DFT results

Q: What does r2SCAN meta-GGA give for spinel zinc gallium oxide?
A: The rms displacement along one axis at 0 K (Zn) is 0.039 Å, the rms displacement along one axis at 0 K (Ga) is 0.035 Å and the rms displacement along one axis at 0 K (O) is 0.050 Å.

Q: What does r2SCAN+U give for MoY3O7 in C2221, No. 20 (remark: has imaginary modes)?
A: The most imaginary phonon frequency is -208 cm-1, the highest phonon frequency is 815 cm-1 and the highest longitudinal phonon frequency at gamma is 815 cm-1.

Task: estimate the HSE06 hybrid DFT result for CaSr2BaSe4 in P2/m, No. 10.
Answer: electronic permittivity 4.77, refractive index 2.18, birefringence 0.006, reflectance below the gap 0.138 and electronic polarisability 32.7 Å³ per formula unit

Q: What does r2SCAN meta-GGA give for Ti3NiS6 in P-31c, No. 163?
A: The vibrational free energy (50 K) is 43 meV/atom, the vibrational free energy (100 K) is 42 meV/atom, the vibrational free energy (200 K) is 29 meV/atom, the vibrational free energy (298 K) is 8 meV/atom, the vibrational free energy (600 K) is -100 meV/atom and the vibrational free energy (1000 K) is -302 meV/atom.